Cs2ReI6 (space group Fm-3m, #225) by r2SCAN+rVV10 => E_f -0.90 eV per atom
Mn3GaC (space group Pm-3m, #221) by r2SCAN with spin–orbit coupling => magnetocrystalline anisotropy energy per unit volume -1.37 MJ/m³, magnetic anisotropy energy (MAE) -0.18 meV per magnetic atom
CoMn4O8 (space group C2/m, #12) by r2SCAN+U => single-crystal elastic constant C46 -4.3 GPa
EuTiV2O8 (space group C2, #5) by r²SCAN => DOS(E_F) 0.52 per eV per atom
Rb3Ta2NCl10 (space group I4/mmm) by r2SCAN+rVV10 => E_hull 0.0 meV per atom, E_coh per atom 4.26 eV per atom, theoretical density 3.65 g/cm^3, formation energy with SOC -1.943 eV per atom
Ba6Bi2SbI3 (space group C2/m) by r2SCAN+rVV10 => E_f -1.61 eV per atom
K2NaPmBr6 (space group P2_1/c, #14) by HSE (remark: 4f levels left out) => calculated lowest direct bandgap 5.60 eV
Sr3Ga4Si2 (space group C2/m, #12) by r²SCAN => bare Drude plasma energy 2.99 eV, smallest eigenvalue of the unscreened plasma frequency tensor 2.58 eV, ħω of the lowest plasmon 12.48 eV, solar absorptance at zero transmittance 58 %, T_lum (film thickness 10 nm) 24 %, hyperbolic bandwidth 0.00 eV
Cs2NaNdBr6 (space group Fm-3m, #225) by r2SCAN+rVV10 => splitting of the top two valence bands 0.00 eV
NpSi (space group Cmcm, #63) by r²SCAN => partial DOS of Np 6d states at E_F per eV and Np atom 0.62, partial DOS of Np 5f states at E_F per eV and Np atom 0.49, partial DOS of Si 3p states at E_F per eV and Si atom 0.20
ErTmO2(CN2) (space group P3m1, #156) by r²SCAN (remark: 4f levels left out) => E_hull 0.0 meV per atom, theoretical density 7.29 g/cm^3
Mg2ScTaO6 (space group R3) by r²SCAN => pressure coefficient of the band gap dE_g/dP 11.9 meV/GPa, calculated bandgap volume deformation potential α_V -2.06 eV, calculated volume deformation potential of the minimum direct band gap -1.73 eV, B 173 GPa
YCo4Ga (space group F-43m, #216) by r²SCAN => absorptive part of the interband relative permittivity at 0.5 eV 97, absorptive part of the interband relative permittivity at 0.75 eV 65, absorptive part of the interband relative permittivity at 1 eV 32, absorptive part of the interband relative permittivity at 1.25 eV 23, absorptive part of the interband relative permittivity at 1.5 eV 22, absorptive part of the interband relative permittivity at 2 eV 25
YCoSn3 (space group I4mm, #107) by r²SCAN => real part of the dielectric function at 633 nm 0.26, imaginary part of the dielectric function at 633 nm 25
ordered Cs0.5K0.375Na0.125F (space group R-3m, #166) by r²SCAN => atomic volume 21.9 Å³ per atom
Ba2CrNbS6 (space group C2/m, #12) by r²SCAN => b-axis hole mass m_h,b 0.74 m_e, effective mass of holes in a direction inclined at 5° to [10−1] 1.5 m_e, effective mass of holes in a direction inclined at 2° to [101] 4.5 m_e
Ga5P3Te3 (space group Pmm2, #25) by r2SCAN+rVV10 => atomic volume 24.5 Å³ per atom
LaRuGa5 (space group P4/mmm) by r²SCAN => Ru quadrupolar coupling magnitude 5.93 MHz, highest nuclear quadrupole resonance frequency of ruthenium 1.78 MHz
zinc orthoborate (space group P-1, #2) by r²SCAN => shortest B–O bond length 1.37 Å, shortest Zn–O bond length 1.91 Å
Rh4AgGa5 (space group P4/mmm, #123) by r²SCAN => absorptive part of the interband relative permittivity at 0.5 eV 43, absorptive part of the interband relative permittivity at 0.75 eV 44, absorptive part of the interband relative permittivity at 1 eV 43, absorptive part of the interband relative permittivity at 1.25 eV 38, absorptive part of the interband relative permittivity at 1.5 eV 30, absorptive part of the interband relative permittivity at 2 eV 17
Ca4PdAg (space group C2/c, #15) by r²SCAN => bare plasma frequency ω_pl 3.04 eV, rms Fermi velocity ⟨v_F²⟩^(1/2) 4.45 ×10⁵ m/s, resistivity–mean free path product (ρλ) 25.1 ×10⁻¹⁶ Ω m², smallest principal plasma frequency 2.58 eV, highest plasma frequency ω_p in any direction 3.59 eV, resistivity–mean free path product along the best axis 18.8 ×10⁻¹⁶ Ω m²
NiPdTe3 (space group Cmc2_1, #36) by r²SCAN => absorptive part of the interband relative permittivity at 0.5 eV 108, absorptive part of the interband relative permittivity at 0.75 eV 73, absorptive part of the interband relative permittivity at 1 eV 40, absorptive part of the interband relative permittivity at 1.25 eV 27, absorptive part of the interband relative permittivity at 1.5 eV 24, absorptive part of the interband relative permittivity at 2 eV 18
Na2In(CO3)(PO4) (space group P2_1/m, #11) by r²SCAN => In quadrupolar coupling magnitude 51.7 MHz, highest nuclear quadrupole resonance frequency of indium 8.35 MHz, EFG tensor eigenvalue V_zz for C 3.06 ×10²¹ V/m², quadrupole asymmetry parameter for carbon 0.38, EFG tensor eigenvalue V_zz for P -1.20 ×10²¹ V/m², quadrupole asymmetry parameter for phosphorus 0.48
Ag2ZrBr6 (space group R-3, #148) by r2SCAN+rVV10 shifted to the HSE06 gap => long-wavelength index of refraction 2.13, electronic dielectric constant 4.53, index of refraction at 589 nm 2.25, Δn(λ → ∞) 0.068, 589 nm birefringence 0.096, constringence 9.9